{"compound": "gas-phase reaction [GaH2(NEtMe)]2 → 2 GaH2(NEtMe)", "method": "ωB97M-V//PBE0-D3(BJ)", "remark": "not checked against measurements", "dissociation enthalpy at 298 K [kJ mol⁻¹]": 191.0, "free energy change ΔG for the reaction at 298 K, 1 bar [kJ mol⁻¹]": 125, "free energy change ΔG for the reaction at 500 K, 1 bar [kJ mol⁻¹]": 80, "free energy change ΔG for the reaction at 700 K, 1 bar [kJ mol⁻¹]": 36}
{"compound": "the gas-phase reaction [GaH2(vinyl)]2 → 2 GaH2(vinyl)", "method": "r²SCAN-D4//PBE0-D3(BJ)", "remark": "not checked against measurements", "dissociation enthalpy at 298 K [kJ mol⁻¹]": 100.6}
{"compound": "gas-phase reaction [Cu(OMe)]2 → 2 Cu(OMe)", "method": "r²SCAN-D4//PBE0-D3(BJ)", "remark": "not checked against measurements", "dissociation enthalpy at 298 K [kJ mol⁻¹]": 222.0}
{"compound": "gas-phase reaction [Ga(iBu)3]2 → 2 Ga(iBu)3", "method": "PBE0-D3(BJ)", "remark": "the dimer is a loose pair", "dissociation enthalpy at 298 K [kJ mol⁻¹]": 30.6, "molar reaction entropy Δ_rS_m at 298 K and 1 bar [J/(mol K)]": 188}
{"compound": "gas-phase reaction [In(NEtMe)3]2 → 2 In(NEtMe)3", "method": "r²SCAN-D4//PBE0-D3(BJ)", "remark": "not checked against measurements", "dissociation enthalpy at 298 K [kJ mol⁻¹]": 183.0}
{"compound": "gas-phase reaction [ZnCl(NMe2)]2 → 2 ZnCl(NMe2)", "method": "ωB97M(2)//PBE0-D3(BJ)", "remark": "not checked against measurements", "dissociation enthalpy at 298 K [kJ mol⁻¹]": 179.2}
{"compound": "gas-phase reaction [Sn(OH)4]2 → 2 Sn(OH)4", "method": "ωB97M-V//PBE0-D3(BJ)", "remark": "not checked against measurements", "dissociation enthalpy at 298 K [kJ mol⁻¹]": 127.0, "free energy change ΔG for the reaction at 298 K, 1 bar [kJ mol⁻¹]": 64, "free energy change ΔG for the reaction at 500 K, 1 bar [kJ mol⁻¹]": 20, "free energy change ΔG for the reaction at 700 K, 1 bar [kJ mol⁻¹]": -24}
{"compound": "gas-phase reaction [Au(triaz)]2 → 2 Au(triaz)", "system": "triaz: 1,3-diisopropyltriazenido", "method": "ωB97M-V//PBE0-D3(BJ)", "remark": "not checked against measurements", "dissociation enthalpy at 298 K [kJ mol⁻¹]": 440.6, "free energy change ΔG for the reaction at 298 K, 1 bar [kJ mol⁻¹]": 370, "free energy change ΔG for the reaction at 500 K, 1 bar [kJ mol⁻¹]": 321, "free energy change ΔG for the reaction at 700 K, 1 bar [kJ mol⁻¹]": 273}